Computed values

amorphous phase of La2Si2O7, reaction La-O + NH3 → La-NH2 + H-O of one molecule with one La-O bond, at one 2.43 Å bond picked as typical, with the attacked La bonded to 8 O, and the leaving O to 1 Si and 2 La at angles of 108° and 157° to the bond, at the transition state
functional: r²SCAN+rVV10
remark: a learned potential made the glass; other bonds change too; a higher saddle may lie on the way
net charge on the attacked La by Bader partitioning: 2.23 e
Bader charge on the leaving O atom: -1.51 e
q_Bader(N of the molecule): -1.40 e
QTAIM charge of the transferred H atom: 0.61 e

amorphous La2Hf2O7, reaction La-O + H2O → La-OH + H-O of one molecule with one La-O bond, at one 2.5 Å bond picked for a low product, with the attacked La bonded to 7 O, and the leaving O to 2 Hf and 1 La at angles of 105° and 108° to the bond, in the product
functional: r²SCAN+rVV10
remark: a learned potential made the glass; other bonds change too; the attacked bond doesn't fully break
net charge on the attacked La by Bader partitioning: 2.17 e
Bader charge on the leaving O atom: -1.40 e
q_Bader(O of the molecule): -1.37 e
QTAIM charge of the transferred H atom: 0.65 e

amorphous La2O3, reaction La-O + H2 → La-H + H-O of one molecule with one La-O bond, at one 2.86 Å bond picked as typical, with the attacked La bonded to 8 O, and the leaving O to 4 La at angles of 92°, 93° and 159° to the bond, in the product
functional: r²SCAN+rVV10
remark: a learned potential made the glass; other bonds change too; the molecule falls apart with no barrier
net charge on the attacked La by Bader partitioning: 2.04 e
Bader charge on the leaving O atom: -1.39 e
QTAIM charge of the molecule's attacking H atom: -0.61 e
QTAIM charge of the transferred H atom: 0.59 e